Calculated properties

Crystal & Space group & System & Functional & Remark & Result \\
\hline
AlHBr* → AlH* + Br* step on Al-terminated D0₂₃-ZrAl$_{3}$(110) & - & - & rev-vdW-DF2 & this method missed its lab check & activation barrier from the adsorbed reactant 0.14 eV \\
AlN (10$\bar{1}$0) facet with one Al–OH bond per top Al and one N–H bond per top N & - & reaction O-H* + TiCl4 → O-TiCl3* + HCl (first ligand exchange), 0.93 nm² surface cell & r²SCAN+rVV10 & - & highest occupied level of the slab (before the step, relative to vacuum) -6.95 eV; lowest unoccupied level of the slab (before the step, relative to vacuum) -1.85 eV \\
o-HfO$_{2}$ & #29 & C–Zr defect pair (C$_{O}$–Zr$_{Hf}$), charge +1, at a 4-fold site of O, C1 symmetry, local vibrational mode: the only one, mainly a stretch of O-C & DFT-r2SCAN & - & share of the mode's kinetic energy (on the defect's C) 0.63; share of the mode's kinetic energy (on an O 1.45 Å from the defect's C) 0.35 \\
SiO2 on Si(001) & - & Si atom (bonded to 3 O at 1.63 to 1.65 Å and 1 B at 2.02 Å; bonded to the added B; 0.3 Å into the Si from the interface) at a Si dangling bond (backed by three Si, a model of the Pb1 centre) with B in place of the Si (charge -1; spin moment 1 μB; 1.0 Å into the Si from the interface) in a stack & PBEsol ΔSCF on HSE06 geometries & atoms' shifts narrowly missed their lab check; one small model of the interface; the mean of any spin-split line; the frozen core made Si's shifts 12% too large in test molecules & core-level Si 2p binding-energy shift (relative to the mean line inside the Si without the defect) 1.28 eV \\
gaseous ZrC10H27N3Si in the saturated vapor over solid Zr2(C6H15NSi)2(NMe2)4 (C6H15NSi has SMILES CC[Si]([N-2])(CC)CC) & - & molecular crystal, space group P21/c, 2 formula units per primitive cell, hypothetical packing copied from the Ti analogue & r²SCAN+rVV10//rev-vdW-DF2 & the same calculation in rev-vdW-DF2 missed its lab check on differences between like compounds; melting and decomposition are ignored & mole fraction (at the temperature where the vapor pressure is 1 Torr) 4.6e-20 \\
gaseous Mo(allyl)2 & - & name: bis(allyl)molybdenum & G0W0@ωB97X-D3(BJ)//ωB97X-D3(BJ) & not checked against measurements; a ground state's spin is unsure & binding energy of occupied level 13 (counted from the highest, with levels of like energy grouped) 18.3 eV; binding energy of occupied level 14 (counted from the highest, with levels of like energy grouped) 21.3 eV; binding energy of occupied level 15 (counted from the highest, with levels of like energy grouped) 24.5 eV; binding energy of occupied level 16 (counted from the highest, with levels of like energy grouped) 24.9 eV \\
reaction Al(CH3CH(CH2)CH3)(EtCp)* → Al(EtCp)* + CH3CH(CH2)CH3* on Al-terminated RuAl(100) & - & - & r²SCAN+rVV10//rev-vdW-DF2 & the same calculation in rev-vdW-DF2 missed its lab check & activation barrier from the adsorbed reactant 0.99 eV \\
the aqueous conversion of [Fe(C3H3O4)(H2O)5]⁺ (octahedral, quintet, ligand bound by 1 carboxyl O, protonated at carboxyl O) to [Fe(C3H3O4)(H2O)4]⁺ (octahedral, quintet, ligand bound by 2 carboxyl O, protonated at carboxyl O) & - & balanced by liquid water; ligand, in any protonation state: malonate & PBE0-D3(BJ)/SMD//B3LYP-D4 with no outer waters & not checked against measurements & standard Gibbs energy change at 25 °C -3.9 kJ/mol \\
ferroelectric LiNbO$_{3}$ & #161 & B-for-Nb substitution (B$_{Nb}$) & DD-RSH-CAM & the carriers may be the host's own; a charge may not be stable & transition level above valence band (+4/+3) 1.27 eV; transition level below conduction band (+4/+3) 4.92 eV \\
Ca single atom + V_S(top) in free-standing 1T-HfS$_{2}$ monolayer & - & transition-state structure for through-plane migration across the sheet & r²SCAN+rVV10 & the spin state depends on the k-mesh & Hirshfeld moment of Ca 0.00 μB; net spin moment 0.0 μB \\
SiC & #186 & one O atom in place of Si at a (4,4) stacking fault (quadruple Shockley type) on the (0001) plane, 4H polytype, Zhdanov notation read toward the Si face, charge state 0, relative to the same defect at the bulk h site & r²SCAN (VASP) & not checked against measurements & site energy (0.9 Å from the fault's middle towards the anion face, in hexagonal stacking) -0.009 eV; site energy (1.6 Å from the fault's middle towards the cation face, in cubic stacking) -0.002 eV; site energy (3.5 Å from the fault's middle towards the anion face, in cubic stacking) 0.007 eV; site energy (4.1 Å from the fault's middle towards the cation face, in cubic stacking) 0.015 eV; site energy (13.5 Å from the fault's middle towards the anion face, in cubic stacking) 0.024 eV \\
bare hexagonal La$_{2}$O$_{3}$(0001) & - & ordered monolayer of the carboxylic acid C11H5F17O2 (R-COOH → RCOO* + H*, R = 1H,1H,2H,2H-perfluorodecyl, H* on a surface anion), 2-molecule cell, 3.74 molecules/nm² & optB88-vdW on rev-vdW-DF2 geometries & this kind of calculation missed its lab check; such changes were mostly too negative; includes a rearrangement of the surface & change in work function on coating (the step in the vacuum level, with no band bending) 1.43 eV \\
Ti substituting for Al at the Σ11 (113)[1-10] symmetric tilt grain boundary in L12 Al3Sc & - & 0.9 solute atoms per nm² & RPBE & not checked against measurements & segregation energy from the same sort of site in bulk Al3Sc (negative if bound) (most stable site) -0.19 eV \\
wurtzite GaN & #186 & Be–vacancy defect pair (Be$_{Ga}$–V$_{Ga}$), lowest-energy configuration for each charge state & DFT-r2SCAN & the spin is unsure; not checked against measurements & transition level above valence band (-1/-2) 1.29 eV; pressure coefficient of the transition level's height above the valence band (-1/-2) 2 meV/GPa; pressure coefficient of the transition level's depth below the conduction band (-1/-2) 34 meV/GPa \\
low-density a-InGaZnO$_{4}$ (ρ = 5.24 g/cm³) & - & hydroxyl's O at interstitial H (charge -1; with two electrons trapped on metals) & LAK on r²SCAN geometries & such values missed their lab check; a learned potential made the glass; some sites may ionize in a larger cell; some sites aren't minima in HSE06; most sites include a lasting rearrangement of the glass; most sites are probably less stable than at charge +1 & size of the quadrupole coupling C_Q of ¹⁷O (mean over the 7 sites where it's bonded to 1 In and 1 Zn) 6.74 MHz; size of the quadrupole coupling C_Q of ¹⁷O (mean over the 4 sites where it's bonded to 1 In and 2 Zn) 6.24 MHz \\
single oxygen vacancy flanked by 2 N that substitute for 2 O, near the interface of amorphous Al$_{2}$O$_{3}$ on amorphous InGaZnO$_{4}$ & - & 1.2 angstroms inside the Al$_{2}$O$_{3}$ (amorphous) from interface 1 & TASK & one site in one model; the glass itself may hold the carrier; includes a wider rearrangement of the stack; an unsure charge correction; the same calculation in HSE06 missed its lab check & transition level above valence band of amorphous InGaZnO4 (+4/0) 0.70 eV \\